Computed values

free-standing Hf0.5Zr0.5O2 slab (parent phase: polar orthorhombic Pca21, orientation: (111), cation layers: 8), polar axis c, Hf and Zr in alternate planes, in-plane lattice relaxed, with areas as cut, bare
functional: r2SCAN+rVV10
remark: this method missed its lab check
change from the bulk in the spacing between cation layers 1 and 2 (counted from the polarization's positive face): 0.8 %
change from the bulk in the spacing between cation layers 2 and 3 (counted from the polarization's positive face): 1.1 %
change from the bulk in the spacing between cation layers 3 and 4 (counted from the polarization's positive face): 1.1 %
change from the bulk in the spacing between cation layers 4 and 5 (counted from the polarization's positive face): 1.2 %
change from the bulk in the spacing between cation layers 5 and 6 (counted from the polarization's positive face): 1.2 %
change from the bulk in the spacing between cation layers 6 and 7 (counted from the polarization's positive face): 1.1 %

a free-standing (110) film of 2 cation layers cut from tetragonal (P42/nmc) ZrO2, indexed on a 3.6 × 3.6 × 5.2 Å cell, with 2 H2O taken up on each face per 26 Å² cell
functional: r2SCAN+rVV10
remark: not checked against measurements
change from the bulk in the spacing between cation layers 1 and 2 (counted from the surface, mean of both faces): 0.3 %

free-standing HfO2 slab (parent phase: polar orthorhombic Pca21, orientation: (011), cation layers: 8), polar axis along c, 3 O per surface replaced by 2 F each, per 37 Å² cell
functional: r2SCAN+rVV10
remark: not checked against measurements
change from the bulk in the spacing between cation layers 1 and 2 (counted from the polarization's positive face): 0.9 %
change from the bulk in the spacing between cation layers 2 and 3 (counted from the polarization's positive face): 6.6 %
change from the bulk in the spacing between cation layers 3 and 4 (counted from the polarization's positive face): -3.8 %
change from the bulk in the spacing between cation layers 4 and 5 (counted from the polarization's positive face): 7.7 %
change from the bulk in the spacing between cation layers 5 and 6 (counted from the polarization's positive face): -6.8 %
change from the bulk in the spacing between cation layers 6 and 7 (counted from the polarization's positive face): 12.0 %

free-standing θ-Al2O3(001) slab (C2/m) with 6 cation layers, indices based on a 11.8 × 2.9 × 5.6 Å unit cell, -2% in-plane biaxial strain, no adsorbates
functional: r2SCAN+rVV10
remark: this method missed its lab check
change from the bulk in the spacing between cation layers 1 and 2 (counted from the surface, mean of both faces): 2.9 %
change from the bulk in the spacing between cation layers 2 and 3 (counted from the surface, mean of both faces): -0.1 %
change from the bulk in the spacing between cation layers 3 and 4 (counted from the surface, mean of both faces): 0.0 %

free-standing wurtzite (P6_3mc) ZnO(11-20) slab with 10 cation layers, H2O uptake: 3 per 29 Å² per face
functional: r2SCAN+rVV10
remark: not checked against measurements
change from the bulk in the spacing between cation layers 1 and 2 (counted from the surface, mean of both faces): 1.9 %
change from the bulk in the spacing between cation layers 2 and 3 (counted from the surface, mean of both faces): -0.5 %
change from the bulk in the spacing between cation layers 3 and 4 (counted from the surface, mean of both faces): 0.3 %
change from the bulk in the spacing between cation layers 4 and 5 (counted from the surface, mean of both faces): -0.1 %
change from the bulk in the spacing between cation layers 5 and 6 (counted from the surface, mean of both faces): 0.1 %

free-standing (100)-cut slab of CaF₂-type CeO2 (Fm-3m) containing 6 cation planes, H2O uptake: 2 per 29 Å² per face
functional: r2SCAN+rVV10
remark: not checked against measurements
change from the bulk in the spacing between cation layers 1 and 2 (counted from the surface, mean of both faces): -0.1 %
change from the bulk in the spacing between cation layers 2 and 3 (counted from the surface, mean of both faces): 0.0 %
change from the bulk in the spacing between cation layers 3 and 4 (counted from the surface, mean of both faces): 0.0 %

unsupported (001) thin film of brookite-phase TiO2 with 6 cation layers, indexed with a = 9.2 Å, b = 5.4 Å, c = 5.1 Å, coverage of 7 H2O per 50 Å² on each surface
functional: r2SCAN+rVV10
remark: not checked against measurements
change from the bulk in the spacing between cation layers 1 and 2 (counted from the surface, mean of both faces): -0.3 %
change from the bulk in the spacing between cation layers 2 and 3 (counted from the surface, mean of both faces): 0.1 %
change from the bulk in the spacing between cation layers 3 and 4 (counted from the surface, mean of both faces): -0.2 %

a free-standing (0001) film of 3 cation layers cut from wurtzite (P63mc) AlN, 2×2 cell, with 3 × (F⁻ added on the positive face and H⁺ added on the negative face) per 33 Å² cell
functional: r2SCAN+rVV10
remark: not checked against measurements
change from the bulk in the spacing between cation layers 1 and 2 (counted from the polarization's positive face): 0.3 %
change from the bulk in the spacing between cation layers 2 and 3 (counted from the polarization's positive face): 0.4 %

free-standing SnO2(110) thin film (rutile, P42/mnm, 4 cation layers), 2×1 surface supercell (43 Å²), each surface carrying 2 substitutional NH on O sites
functional: r2SCAN+rVV10
remark: not checked against measurements
change from the bulk in the spacing between cation layers 1 and 2 (counted from the surface, mean of both faces): 0.6 %
change from the bulk in the spacing between cation layers 2 and 3 (counted from the surface, mean of both faces): 0.0 %